{"formula": "Ag2 Al1 Cr1 O4", "sg": "#164", "xc": "r2SCAN+U", "energy difference ΔE = E(AFM) − E(FM) with both states in the same structure [meV per magnetic atom]": -26.4, "Δ(E_AFM − E_FM) per +1% volumetric strain [meV per magnetic atom]": 4.35, "volume expansion with ferromagnetically aligned spins relative to antiferromagnetically aligned spins [%]": 0.45, "local moment size ratio m_FM/m_AFM": 1.02, "relative decrease in the AFM stabilization energy for a 1% volume expansion [%]": 16.5, "AFM stabilization energy relative to FM order at identical geometry [meV per magnetic atom]": 26}
{"formula": "F3 Ni1", "sg": "#88", "xc": "r2SCAN+U", "energy difference ΔE = E(AFM) − E(FM) with both states in the same structure [meV per magnetic atom]": 20.0, "Δ(E_AFM − E_FM) per +1% volumetric strain [meV per magnetic atom]": -0.03, "volume expansion with ferromagnetically aligned spins relative to antiferromagnetically aligned spins [%]": -0.01, "local moment size ratio m_FM/m_AFM": 1.02}
{"formula": "NiMnF6", "sg": "P-31c", "xc": "r2SCAN+U", "energy difference ΔE = E(AFM) − E(FM) with both states in the same structure [meV per magnetic atom]": 6.6, "Δ(E_AFM − E_FM) per +1% volumetric strain [meV per magnetic atom]": 0.61, "volume expansion with ferromagnetically aligned spins relative to antiferromagnetically aligned spins [%]": 0.37, "local moment size ratio m_FM/m_AFM": 1.01, "magnitude of the change in the energy difference between parallel and antiparallel spin configurations on 1% volume expansion [meV per magnetic atom]": 0.61, "abs(ΔV/V) required for degeneracy of the parallel and antiparallel spin configurations [%]": 9.5}
{"formula": "Fe1 Li1 Mn2 O4", "sg": "#82", "xc": "r2SCAN+U", "energy difference ΔE = E(AFM) − E(FM) with both states in the same structure [meV per magnetic atom]": -256.7, "Δ(E_AFM − E_FM) per +1% volumetric strain [meV per magnetic atom]": 7.44, "volume expansion with ferromagnetically aligned spins relative to antiferromagnetically aligned spins [%]": 3.30, "local moment size ratio m_FM/m_AFM": 1.03}
{"formula": "Na1 O6 Si2 V1", "sg": "#60", "xc": "r2SCAN+U", "energy difference ΔE = E(AFM) − E(FM) with both states in the same structure [meV per magnetic atom]": -10.3, "Δ(E_AFM − E_FM) per +1% volumetric strain [meV per magnetic atom]": 1.95, "volume expansion with ferromagnetically aligned spins relative to antiferromagnetically aligned spins [%]": 0.23, "local moment size ratio m_FM/m_AFM": 1.01, "magnitude of the change in the energy difference between parallel and antiparallel spin configurations on 1% volume expansion [meV per magnetic atom]": 1.95, "abs(ΔV/V) required for degeneracy of the parallel and antiparallel spin configurations [%]": 4.1}
{"formula": "Co1 F3", "sg": "#15", "xc": "r2SCAN", "energy difference ΔE = E(AFM) − E(FM) with both states in the same structure [meV per magnetic atom]": -170.8, "Δ(E_AFM − E_FM) per +1% volumetric strain [meV per magnetic atom]": -3.20, "local moment size ratio m_FM/m_AFM": 1.03}
{"formula": "L21 Co2NbGa", "xc": "r2SCAN", "energy difference ΔE = E(AFM) − E(FM) with both states in the same structure [meV per magnetic atom]": 123.4, "Δ(E_AFM − E_FM) per +1% volumetric strain [meV per magnetic atom]": -3.19, "volume expansion with ferromagnetically aligned spins relative to antiferromagnetically aligned spins [%]": -0.96, "local moment size ratio m_FM/m_AFM": 0.91}
{"formula": "Li2NiO2", "sg": "P-3m1", "xc": "r2SCAN", "energy difference ΔE = E(AFM) − E(FM) with both states in the same structure [meV per magnetic atom]": -1.3, "Δ(E_AFM − E_FM) per +1% volumetric strain [meV per magnetic atom]": 0.04, "local moment size ratio m_FM/m_AFM": 1.00, "volume expansion with ferromagnetically aligned spins relative to antiferromagnetically aligned spins [%]": 0.01}